Calculated properties

Compound	Symmetry	Method	net magnetic moment μ [μB/atom]
RbCrF3	#189	r2SCAN+U	0.0